Computed values

Mg1 Se4 Zn3 in #215, Au(Mg) defect, atomically ordered alloy
functional: HSE
closest gold–selenium distance, charge state +1: 2.49 angstrom
Δr(Au) from the lattice site, q = +1: 0.24 angstrom
closest gold–selenium distance, charge state 0: 2.54 angstrom
Δr(Au) from the lattice site, q = 0: 0.06 angstrom
closest gold–selenium distance, charge state -1: 2.55 angstrom
Δr(Au) from the lattice site, q = -1: 0.03 angstrom